Simulation summary

| compound | case | method | remark | mean QTAIM charge of the cations in cation plane 1 [e] | mean QTAIM charge of the cations in cation plane 2 [e] | mean QTAIM charge of the cations in cation plane 3 [e] | mean QTAIM charge of the cations in cation plane 4 [e] | mean QTAIM charge of the cations in cation plane 5 [e] | mean QTAIM charge of the cations in cation plane 6 [e] |
|---|---|---|---|---|---|---|---|---|---|
| t-KNbO$_3$(001) (space group P4mm) between Rh-terminated RhAl(001) electrodes in short circuit | 17 cation layers, NbO$_2$-terminated, CsCl-type RhAl strained to match the film, abrupt interfaces, single domain, layers numbered from the interface the polarization points away from | r2SCAN+rVV10 | not checked against measurements; the electrode is strained by up to 5.6% | 2.61 | 0.83 | 2.85 | 0.83 | 2.85 | 0.83 |